Simulation summary

According to HSE06, the (010) surface of Ga3NPAs (Imm2) (7.4 Å film) has a surface energy per unit area of 0.64 J/m².

According to HSE06, RuCo2Cu2Al5 (Amm2) (remark: doubtful) has a formation energy per atom of -0.53 eV/atom.